DFT results

When the reaction HCl(g) → HCl(surface, split or whole) on MgO(111) (hydroxylated, initial bridging OH: 13.1 nm⁻², HCl adsorbed: 2.2 nm⁻²) (0.92 nm² surface cell) is calculated with HSE06//r2SCAN+rVV10 (remark: not checked against measurements), the average reaction energy from zero to this coverage is -0.73 eV and the average ΔE of reaction over the coverage range from 1.1 per nm² to the present coverage is -0.53 eV.